Formula & Case & Theory & Remark & Carbon 1s ionisation energy referred to the adsorbate-free surface's vacuum level after calibration against a single measured line [eV] \\
\hline
non-crystalline SiO$_{2}$ carrying 4.1 Si-CH$_{3}$ terminations per nm² of surface & C atom (bonded to H, C and N; one of 2 alike) of intact adsorbed 1,3-dimethylimidazol-2-ylidene, 0.69 nm⁻² coverage & HSE06 ΔSCF on r2SCAN+rVV10 geometries & its lab check passed, but had no case like this; one small patch, and a learned potential made the glass & 291.47 \\